DFT results

Calculations on Co3PdPt2 (space group Amm2) (spins alternating (010) planes) with vdW-DF2 yield a magnetic moment per atom of 0.0 μB/atom.
Calculations on BaAg2SiSe2Te2 (space group Fmm2) (+3% uniaxial strain along [001]) with PET-OMAD-S (machine-learned potential) yield a volume per atom of 28 A^3/atom.